When a neutral B interstitial in trigonal Y₃GeTe₂ [P3̄m1] (24-atom cell) is calculated with WC, the density of states within about 0.4 eV of the Fermi energy is 0.379 states/eV per atom. We ran r²SCAN on cubic Fe-Co-Sn compound Fe₂CoSn [F4̄3m] and found that its density of states within about 0.4 eV of the Fermi energy is 0.725 states/eV per atom, its degree of spin polarisation around EF is -52.33 % and its largest atomic spin magnetic moment is 2.955 Bohr magnetons. We ran PBEsol on a neutral Ca vacancy in Ca2MgPt7P3 [I-4m2] (26-atom cell) and found that its density of states within about 0.4 eV of the Fermi energy is 0.359 states/eV per atom. When the neutral O vacancy (4-fold site) in monoclinic strontium scandium titanium oxide (Sr₂ScTiO₆) [C2/m] (30-atom cell) is calculated with PBEsol, the density of states within about 0.4 eV of the Fermi energy is 0.418 states/eV per atom, the net magnetic moment of the simulation cell (spin only) is 0.000 Bohr magnetons and the largest atomic spin magnetic moment is 0.000 Bohr magnetons. When monoclinic Rh₄Nb₄AsP₃ [Pm] is calculated with optB86b-vdW, the density of states within about 0.4 eV of the Fermi energy is 0.634 states/eV per atom. When a neutral Au vacancy (site 1 of 2) in Au3Ag12In [P4/mmm] (32-atom cell) is calculated with WC, the density of states within about 0.4 eV of the Fermi energy is 0.292 states/eV per atom. We ran HISS on Sc3Ir2Co [P-3m1] and found that its density of states within about 0.4 eV of the Fermi energy is 0.268 states/eV per atom, its degree of spin polarisation around EF is 2.46 % and its largest atomic spin magnetic moment is 1.638 Bohr magnetons. When a Cd dopant on an Al site in trigonal Sc-Co-Al-Sn compound Sc₃CoAl₃Sn₂ [P31m] (1 in 9) is calculated with PBEsol, the density of states within about 0.4 eV of the Fermi energy is 0.404 states/eV per atom. We ran HSEsol on cubic Mg-La-Co compound MgLa₄Co [F4̄3m] and found that its density of states within about 0.4 eV of the Fermi energy is 0.812 states/eV per atom. When the neutral F self-interstitial in tetragonal palladium thallium fluoride (PdTl₂F₅) [P4/mmm] (32-atom cell) is calculated with SCAN+rVV10 (remark: doubtful: the k-mesh, or the interpolation on it, may be too coarse), the density of states within about 0.4 eV of the Fermi energy is 0.075 states/eV per atom. We ran WC on tetragonal Zr-Ti-Zn-Ga compound ZrTiZnGa [I4̄m2] and found that its density of states within about 0.4 eV of the Fermi energy is 0.784 states/eV per atom. We ran HSE06 on a Pd dopant on an Ag site in cubic Zr-Ag compound Zr₃Ag [Pm3̄n] (25% Pd) and found that its density of states within about 0.4 eV of the Fermi energy is 0.837 states/eV per atom. We ran SOGGA on orthorhombic Pd₄Ca₄AsP₃ [Fmm2] and found that its density of states within about 0.4 eV of the Fermi energy is 0.442 states/eV per atom. We ran mBEEF on Cu2Sb-type MnAlGe [P4/nmm] and found that its density of states within about 0.4 eV of the Fermi energy is 0.331 states/eV per atom, its degree of spin polarisation around EF is 30.92 % and its largest atomic spin magnetic moment is 2.510 Bohr magnetons. Experiment gives it an ordered moment of 1.7 μB (Cu2Sb type, for Mn, M(I) site). We ran r²SCAN on W substituting for Mo in HfMoSi [P31m] (1 in 9) and found that its density of states within about 0.4 eV of the Fermi energy is 0.823 states/eV per atom. When a Li dopant on a Mg site (next to 2 Au, 8 Mg and 2 Pd) in orthorhombic Mg-Pd-Au compound Mg₈PdAu₂ [Immm] (1 in 32) is calculated with PBEsol, the density of states within about 0.4 eV of the Fermi energy is 0.346 states/eV per atom. We ran r²SCAN on a Ni dopant on an Au site in trigonal Ba-Au compound Ba₂Au [P3̄m1] (1 in 9) and found that its density of states within about 0.4 eV of the Fermi energy is 0.799 states/eV per atom. When the neutral Cu vacancy in tetragonal Ni-Cu-Al compound NiCuAl [I4mm] (27-atom cell) is calculated with r²SCAN, the density of states within about 0.4 eV of the Fermi energy is 0.463 states/eV per atom. When Pt5Pd2Zn [Pbam] is calculated with TASK, the density of states within about 0.4 eV of the Fermi energy is 1.000 states/eV per atom. We ran r²SCAN on La4Pt3Cu [Pmm2] and found that its density of states within about 0.4 eV of the Fermi energy is 0.775 states/eV per atom. We ran HSE06 on Sn substituting for Al (site 4 of 5) in InAl5P3As3 [P3m1] (20% Sn) and found that its density of states within about 0.4 eV of the Fermi energy is 0.212 states/eV per atom. When Rb2NaMgF6 [I4/mmm] is calculated with LDA, the density of states within about 0.4 eV of the Fermi energy is 1.376 states/eV per atom. We ran r²SCAN on a Cd dopant on a Mg site in tetragonal Ca-Mg-Sn compound CaMg₄Sn₃ [P4/mmm] (6.25% Cd) and found that its density of states within about 0.4 eV of the Fermi energy is 0.200 states/eV per atom. When hexagonal Rh₆BSn₄ [P6₃/mmc] is calculated with vdW-DF-cx, the density of states within about 0.4 eV of the Fermi energy is 0.290 states/eV per atom. We ran r²SCAN on a Na dopant on a W site in orthorhombic WP₂ (1 in 12) and found that its density of states within about 0.4 eV of the Fermi energy is 0.215 states/eV per atom. When a Si dopant on an Al site in cubic V-Al-Sn compound V₆AlSn [Pm3̄] (1 in 4) is calculated with r²SCAN, the density of states within about 0.4 eV of the Fermi energy is 1.281 states/eV per atom. We ran optB88-vdW on hexagonal Ba-Pt-In compound BaPt₄In₆ [P6̄m2] and found that its density of states within about 0.4 eV of the Fermi energy is 0.367 states/eV per atom. We ran r²SCAN on cubic lithium cobalt silicide (LiCo₂Si) [Fm3̄m] (remark: doubtful) and found that its density of states within about 0.4 eV of the Fermi energy is 0.503 states/eV per atom. When a Sc dopant on a Hf site (site 1 of 2) in monoclinic hafnium niobium carbide (Hf₄NbC₅) [C2/m] (1 in 12) is calculated with HISS, the density of states within about 0.4 eV of the Fermi energy is 0.137 states/eV per atom. When a N dopant on a C site in hexagonal Zr₃C₂S [P6₃/mmc] (1 in 16) is calculated with PBEsol, the density of states within about 0.4 eV of the Fermi energy is 0.247 states/eV per atom. When neutral Nb on the Ru site in cubic Nb-Ru-In compound Nb₆RuIn [Pm3̄] (32-atom cell) is calculated with LAK, the density of states within about 0.4 eV of the Fermi energy is 0.662 states/eV per atom. We ran AM05 on a neutral Y vacancy (next to 8 Al, 2 Y and 4 Zn) in Y2ZnAl3 [Fmmm] (36-atom cell) and found that its density of states within about 0.4 eV of the Fermi energy is 0.507 states/eV per atom.